formula & space group & system & theory & remark & result & observed \\
\hline
scheelite-type CaMoO$_{4}$ & - & substitutional Pb on the Mo site, 1 in 8 & SCAN+rVV10 & doubtful: it includes the strain energy of another functional's geometry & substitutional energy 10.02 eV & - \\
double perovskite Ba$_{2}$HoNbO$_{6}$ & - & - & DFT-PBEsol & - & average volume per atom 14.8 Å^3/atom & - \\
FrNa2Bi & Pmmn & (010) surface, 7.6 Å film & r2SCAN+D3(BJ)-ATM+SOC & doubtful: the gap is so narrow that the bands may be crossed or inverted & calculated direct gap E$_{g}$,dir 0.117 eV & - \\
Ba$_{3}$HfZr$_{2}$P$_{6}$ & C2/m, monoclinic & - & PET-OMat-S (machine-learned potential) & - & average volume per atom 25.0 Å^3/atom & - \\
Li$_{4}$Si$_{2}$TeSe$_{4}$S & Cm, monoclinic & - & DFT-PBEsol & - & average bond length from S to its 4 closest atoms 2.403 Å; average bond length from Te to its 4 closest atoms 2.644 Å & - \\
Ru$_{3}$B & Cmcm, orthorhombic & (110) surface plane, 13.3 Å film & DFT (r2SCAN) & - & calculated electronic band gap 0.00 eV & - \\
Ag$_{3}$Cu$_{2}$Al$_{3}$ & R3m, rhombohedral & substitutional Zn on the Al site (next to 9 Al and 3 Cu), 1 in 12 & SevenNet-0 (machine-learned potential) & - & substitutional energy 0.13 eV & - \\
sphalerite ZnSe & - & substitutional Pb on the Zn site, 12.5% Pb & hybrid DFT (HSE06) & - & calculated largest energy gap near the Fermi level 0.392 eV; calculated energy of the lowest unoccupied state relative to the highest occupied state 0.392 eV & undoped ZnSe (F-43m): band gap 2.82 eV \\
α-CaF$_{2}$ & - & substitutional K on the Ca site, 6.25% K & DFT-PBEsol & doubtful: the moment doesn't fit the electron count, so bands are partly filled on this k-mesh & total spin moment per cell 0.588 Bohr magnetons; largest single-site spin moment (m$_{max}$) 0.034 Bohr magnetons & - \\
Sr$_{2}$Bi$_{3}$ & Immm, orthorhombic & - & hybrid DFT (HSE06) & - & electronic DOS in a window of about ±0.2 eV centered on the Fermi energy 0.389 states/eV per atom & - \\
IrCoCuAl & - & (110) film, about 8 Å thick, with Ni for the outermost Al & hybrid DFT (HSE06) & - & net magnetic moment μ 0.75 μ_B/atom & - \\
Y$_{3}$Cu$_{7}$Zn$_{2}$ & C2/m, monoclinic & substitutional Ta on the Y site (16-fold site), 1 in 9 & r2SCAN+SOC & - & electronic DOS in a window of about ±0.4 eV centered on the Fermi energy 0.584 states/eV per atom & - \\
RhNiGe & F$\bar{4}$3m, cubic & - & optB86b-vdW & - & average volume per atom 14.6 Å^3/atom & - \\
Zr$_{4}$RuRh & P4/mmm, tetragonal & (110) surface plane, 4.6 Å film & DFT (r2SCAN) & - & surface energy σ 1.75 J/m² & - \\
Mg$_{3}$PtAu$_{2}$ & P4/mmm, tetragonal & (110) surface plane, 11.2 Å film & DFT-PBEsol & - & surface energy σ 1.09 J/m² & - \\
D03 Mg$_{3}$Tb & - & (110) surface plane, 5.1 Å film & PBEsol+SOC & doubtful & electronic DOS in a window of about ±0.2 eV centered on the Fermi energy 2.625 states/eV per atom & - \\